First-principles data

Task: estimate the DFT-PBEsol result for Rb3K3TeS2Se3 in R3, #146 (+1.5% uniaxial deformation along [1-100]).
Answer: lowest optical phonon at the zone centre (negative if imaginary) 26.52 cm⁻¹

Q: What does PET-OMat-S (machine-learned potential) give for Sr2MgBi2 in Cmc2_1, #36?
A: The lowest optical phonon at the zone centre (negative if imaginary) is 44.61 cm⁻¹.

Task: estimate the PET-OMat-S (machine-learned potential) result for HfTiIr4Zn2 in P4/mmm.
Answer: lowest optical phonon at the zone centre (negative if imaginary) 90.73 cm⁻¹

Task: estimate the DFT-PBEsol result for Mo3Rh2Co in P-6m2.
Answer: lowest optical phonon at the zone centre (negative if imaginary) 74.55 cm⁻¹

Q: What does DFT-PBEsol give for MgSm2Y in P4mm, #99?
A: The lowest optical phonon at the zone centre (negative if imaginary) is 69.00 cm⁻¹.

Q: What does vdW-DF-cx give for rubidium zinc chloride (Rb2ZnCl4) in I4/mmm, #139?
A: The lowest optical phonon at the zone centre (negative if imaginary) is 49.12 cm⁻¹.

Task: estimate the Stillinger-Weber (force field) result for ordered ZnS0.8Te0.2 in R3m, #160 (external pressure of 1.5 GPa).
Answer: lowest optical phonon at the zone centre (negative if imaginary) 48.68 cm⁻¹

Task: estimate the DFT-r2SCAN result for Pd2Ni4ZnCd5 in I4/mmm (at 3 GPa).
Answer: lowest optical phonon at the zone centre (negative if imaginary) 77.14 cm⁻¹

Task: estimate the Stillinger-Weber (force field) result for ordered CdS0.2Se0.2Te0.6 in R3m, #160.
Answer: lowest optical phonon at the zone centre (negative if imaginary) 33.35 cm⁻¹

Q: What does DFT-r2SCAN give for Ba3Ti2O7 in Fmm2, #42 (-0.75% uniaxial deformation along [010])?
A: The lowest optical phonon at the zone centre (negative if imaginary) is 79.49 cm⁻¹, the mean electronic relative permittivity is 4.855 and the long-wavelength refractive index (mean over directions) is 2.203.

Task: estimate the HSE06+D3(BJ) result for Ti3S4Te2 in P3m1, #156.
Answer: lowest optical phonon at the zone centre (negative if imaginary) 32.26 cm⁻¹

In experiments on unstrained ZnO (wurtzite, P63mc), the electronic permittivity is 3.7 (298 K). In experiments on unstrained ZnO (zincite, P63mc), the refractive index is 2.013 (at 589 nm) and the size of the birefringence is 0.016 (at 589 nm, natural crystal, 99.63% ZnO).
Task: estimate the PBEsol+D4 result for rock-salt ZnO in Fm-3m (-1% uniaxial strain along [111]).
Answer: lowest optical phonon at the zone centre (negative if imaginary) 243.4 cm⁻¹, mean electronic relative permittivity 5.382, long-wavelength refractive index (mean over directions) 2.320 and birefringence (extraordinary less ordinary index) -0.009